{"formula": "Rh3Tl2S2", "sg": "R-3m", "xc": "DFT-r2SCAN", "ρλ along the worst axis [×10⁻¹⁶ Ω m²]": 20.3}
{"formula": "Ti₅Ta₅P₆", "sg": "Amm2", "xc": "DFT-r2SCAN", "ρλ along the worst axis [×10⁻¹⁶ Ω m²]": 32.1}